First-principles data

1. α-cristobalite SiO2(101) slab bearing 4.9 single silanols (≡Si-OH) per square nanometer of surface, band of the bend of OH bonded to Si (mixed with the Si-O stretch of OH bonded to Si; motion of the slab's own bonds; one mode per cell) at the reacting site after the step O-Hf(C5H5)(NMe2)2* → O-HfH(C5H5)(NMe2)* + MeN=CH2 (earlier: HfCp(NMe2)3 binds at O-H and loses NMe2 as HNMe2), 1.6 nm² cell: r²SCAN+rVV10 (remark: the product may have lower forms) band composition (share of the assigned motion) 47 %